Calculated properties

When Hg3BeS4 [I-42m] is calculated with HSE06 hybrid DFT, the ε∞ is 7.07, the refractive index is 2.66, the refractive index anisotropy (Δn) is 0.035, the R (below Eg) is 0.206 and the high-frequency polarizability α∞ is 28.7 Å³ per formula unit.